Computed values

chalcopyrite ZnGeSb2 (I-42d) by HSE06+D3 -> total magnetic moment per atom 0.00 μB per atom
LiMgTi₂NbC₂O₃ (R3m) by r²SCAN -> total magnetic moment per atom 0.00 μB per atom